DFT results

the reaction SiHN(C(CH3)(NCH3))(CH3)* → SiN(C(CH3)(NCH3))(CH3)* + H* on Rh(111)
functional: rev-vdW-DF2
remark: this method missed its lab check; no saddle, as the path falls straight to the products
forward barrier on the proposed reaction coordinate, measured from the adsorbed reactant: 0.09 eV

MoOCl4* → MoCl4* + O* on Mo(110) already carrying 10.7 × 10¹⁴ H adatoms/cm², slab cell with a surface area of 1.12 nm²
functional: rev-vdW-DF2
remark: this method missed its lab check on clean surfaces' barriers; an adsorbed state may be short-lived; it may split as it lands; the layer rearranges into a higher form than its reference, and a lower one may exist; no saddle, as the path falls straight to the products
forward barrier on the proposed reaction coordinate, measured from the adsorbed reactant: 0.20 eV

the reaction Ru(tmm)(CO)3* → Ru(tmm)(CO)2* + CO* on Ru(0001) precovered with 7.5 H per nm², 1.59 nm² cell, tmm: trimethylenemethane
functional: rev-vdW-DF2
remark: this method missed its lab check on clean surfaces' barriers; an adsorbed state may be short-lived; no saddle, as the path falls straight to the products
forward barrier on the proposed reaction coordinate, measured from the adsorbed reactant: 0.04 eV

Al(C2H5)3* → Al(C2H5)2* + C2H5* on Al/Co-terminated CoAl(110)
functional: rev-vdW-DF2
remark: this method missed its lab check; no saddle, as the path falls straight to the products; the top lies below the separated reactants or products
forward barrier on the proposed reaction coordinate, measured from the adsorbed reactant: -0.06 eV
apparent barrier along the proposed path, referenced to the gas-phase reactant: -1.75 eV

elementary step SiHI* → SiI* + H* on Si-terminated MoSi2(10-11) (hexagonal phase)
functional: optB88-vdW//rev-vdW-DF2
remark: the same calculation in rev-vdW-DF2 missed its lab check; the surface itself rearranges; no saddle was found on the path
forward barrier on the proposed reaction coordinate, measured from the adsorbed reactant: 0.24 eV

Cl atom transfer from adsorbed Al(CH3)ClI to the Al-terminated Al3Ta(110) surface, leaving Al(CH3)I*
functional: RPBE//rev-vdW-DF2
remark: no saddle was found on the path; the top lies below the separated reactants or products
forward barrier on the proposed reaction coordinate, measured from the adsorbed reactant: 0.33 eV
apparent barrier along the proposed path, referenced to the gas-phase reactant: -0.85 eV

Al(CH3)2Cl2* → Al(CH3)2Cl* + Cl* step on the Al-terminated γ-TiAl(110) slab
functional: optB88-vdW//rev-vdW-DF2
remark: the same calculation in rev-vdW-DF2 missed its lab check; no saddle was found on the path
forward barrier on the proposed reaction coordinate, measured from the adsorbed reactant: 0.64 eV

surface reaction Si3H8* → SiH3SiH2SiH2* + H* on the Si-terminated IrSi(011) surface (axes b < a < c)
functional: rev-vdW-DF2
remark: this method missed its lab check; it probably has a faster way to split; no saddle was found on the path; the top lies below the separated reactants or products
forward barrier on the proposed reaction coordinate, measured from the adsorbed reactant: -0.01 eV
apparent barrier along the proposed path, referenced to the gas-phase reactant: -0.60 eV

elementary step SiH2Cl2* → SiHCl2* + H* over the silicon-terminated (021) facet of C49-phase TiSi2 (axis convention a < c < b)
functional: optB88-vdW//rev-vdW-DF2
remark: the same calculation in rev-vdW-DF2 missed its lab check; no saddle was found on the path
forward barrier on the proposed reaction coordinate, measured from the adsorbed reactant: 0.09 eV
apparent barrier along the proposed path, referenced to the gas-phase reactant: -0.32 eV

the reaction Ta(NH2)Br3* → Ta(NH2)Br2* + Br* on N-terminated ε-TaN(10-11)
functional: optB88-vdW//rev-vdW-DF2
remark: the same calculation in rev-vdW-DF2 missed its lab check; no saddle, as the path falls straight to the products; the top lies below the separated reactants or products
forward barrier on the proposed reaction coordinate, measured from the adsorbed reactant: -0.03 eV

the reaction Al(CH3CH(CH2)CH3)3Cl* → Al(CH3CH(CH2)CH3)2Cl* + CH3CH(CH2)CH3* on Al-terminated Al3Ti(110)
functional: RPBE//rev-vdW-DF2
remark: no saddle, as the path falls straight to the products
forward barrier on the proposed reaction coordinate, measured from the adsorbed reactant: 0.40 eV

decomposition of surface-bound IrF2 to surface-bound IrF and fluorine adatom on Ir(211)
functional: RPBE//rev-vdW-DF2
remark: no saddle was found on the path; the top lies below the separated reactants or products
forward barrier on the proposed reaction coordinate, measured from the adsorbed reactant: -0.05 eV

reaction Ti(N(CH3)2)2(NH)Cl* → Ti(N(CH3)2)2(HCl)N* on N/Ti-terminated TiN(100)
functional: RPBE//rev-vdW-DF2
remark: probably too high; no saddle, and the path may rise further; the top lies below the separated reactants or products
forward barrier on the proposed reaction coordinate, measured from the adsorbed reactant: 2.12 eV

surface dissociation step SiH3F* + * → SiH2F* + H* on Ni/Si-terminated NiSi(111)
functional: r2SCAN+rVV10//rev-vdW-DF2
remark: the same calculation in rev-vdW-DF2 missed its lab check; no saddle was found on the path
forward barrier on the proposed reaction coordinate, measured from the adsorbed reactant: 0.10 eV
apparent barrier along the proposed path, referenced to the gas-phase reactant: -0.23 eV

the reaction SiI2* → SiI* + I* on Si-terminated Mo3Si(110)
functional: RPBE//rev-vdW-DF2
remark: no saddle, and the path may rise further
forward barrier on the proposed reaction coordinate, measured from the adsorbed reactant: 0.04 eV
apparent barrier along the proposed path, referenced to the gas-phase reactant: -1.78 eV

the reaction SiI2CH2CHCH2* → SiICH2CHCH2* + I* on Si-terminated MnP-type RhSi(011) (axes b < a < c)
functional: rev-vdW-DF2
remark: this method missed its lab check; no saddle, as the path falls straight to the products
forward barrier on the proposed reaction coordinate, measured from the adsorbed reactant: 0.14 eV

surface dissociation step CoH(PF3)4* + * → Co(PF3)4* + H* on Co/Si-terminated CoSi(100)
functional: r2SCAN+rVV10//rev-vdW-DF2
remark: the same calculation in rev-vdW-DF2 missed its lab check; no saddle was found on the path; the slab's lower magnetic state isn't used
forward barrier on the proposed reaction coordinate, measured from the adsorbed reactant: 0.32 eV
apparent barrier along the proposed path, referenced to the gas-phase reactant: -0.51 eV